Calculated properties

Within OFR2, ordered Hf0.2Zr0.4Ti0.4N [I4mm] is found to have a density of states within about 0.4 eV of the Fermi level of 0.409 states/eV per atom.

The (010) surface of CoPSe [Pca21] (11.1 Å film) was studied in r2SCAN+rVV10, where its surface energy equals 1.1 J/m².

A neutral Ac-on-Sc antisite in AcScO3 [Imma] (30-atom cell, from the pure elements) was studied in GGA-PBEsol, where its formation energy equals 4.3 eV.

Within r2SCAN+rVV10, a Cu-on-Ta substitution (Cu_Ta) in 1T-tantalum disulphide [P-3m1] (sublattice concentration 1/9) is found to have a lattice constant a of 3.399 Å, a lattice constant c of 5.886 Å and a change in volume per atom of 1.776 %.

The (100) surface of Mg6RhAg [I4/mmm] (4.6 Å film) was studied in HSE (remark: doubtful: it includes the strain energy of another functional's geometry), where its surface energy equals 0.9 J/m².

Within HSE, the (100) surface of Sc4RuCo [I422] (9.4 Å film) (remark: doubtful: it includes the strain energy of another functional's geometry) is found to have a surface energy of 1.1 J/m².

Within LAK, Ba6S5 [C2/m] (remark: doubtful: it includes the strain energy of another functional's geometry) is found to have a formation energy of -2.2 eV per atom.

A neutral Au vacancy in K3AuSe2 [R-3c] (24-atom cell) was studied in HSE, where its calculated widest gap near the Fermi level equals 2.069 eV, its calculated gap between filled and empty levels equals 0.841 eV and its net spin moment of the cell equals 1 μB.